Simulation summary

At the DFT (r2SCAN) level, an O atom (bonded to 1 In, 2 Ga and 1 Zn; to 2 Ga and 1 Zn without the defect; 3.08 Å from the defect) at interstitial H (charge -1; as a hydroxyl; nearest metals Ga at 2.4 Å, Ga at 2.5 Å, Ga at 2.7 Å, In at 2.8 Å and Ga at 2.9 Å) in InGaZnO4 with an amorphous structure (remark: such values missed their lab check; a learned potential made the glass; it may ionize in a larger cell; metals trap two of the electrons, and in HSE06 such forms are almost never as stable as charge +1) shows an oxygen-17 quadrupolar coupling C_Q of -1.77 MHz and an asymmetry η_Q of the quadrupole coupling tensor of 0.68.